1. hexagonal lanthanum oxide, lanthanum–oxygen divacancy, charge -2, spin 1/2, on the O site with 4 La at a mean 2.39 Å, about Cs symmetry, nucleus: La with 6 O at 2.31 to 2.83 Å, with the most spin: DD-PBE0 on HSE06 geometries (remark: the isotropic part lacks core polarization) isotropic ¹³⁹La hyperfine coupling a 366 MHz, axial ¹³⁹La hyperfine coupling b (A∥ = a + 2b) 8.96 MHz